Simulation summary

With DFT-r2SCAN, we obtain for ilmenite-type TiZnO3 (+2.25% uniaxial strain along [0001]) a static k value of 25.1. In experiments on unstrained TiZnO3 (R-3), the static permittivity is 21 (ceramic, at microwave frequency).
Calculations on KInCl4 [I-4] with DSH yield a theoretical Eg of 7.37 eV.
Calculations on CuAu4 [I4/mmm, No. 139] with r²SCAN+D4+SOC yield a volume per atom of 16.0 Å3/atom.
With r²SCAN0, we obtain for CaBa3Te4 [Cmmm, No. 65] a theoretical minimum vertical band gap of 3.162 eV.